Computed values

| compound | symmetry | system | method | result |
|---|---|---|---|---|
| GaYN₂ | P3m1 | (112̄0) surface plane, 5.3 Å film | HSEsol | electron affinity χ 2.31 eV |
| Au₂VTi₅ | P4̄m2 | neutral Au monovacancy (v_Au), 32-atom cell | r²SCAN | average DOS within approximately ±0.4 eV of the Fermi level 0.922 states/eV per atom; spin polarization near EF -7.15 %; net spin magnetic moment per cell 2.708 Bohr magnetons; maximum spin magnetic moment on a single atom 1.650 Bohr magnetons |
| BaSr3Ta4Ir4 | I4mm | - | PBEsol | volume 25.2 Å³/atom |
| BaCaSb | P4/nmm | (100) surface, 4.9 Å film | PBEsol | average DOS within approximately ±0.2 eV of the Fermi level 1.662 states/eV per atom |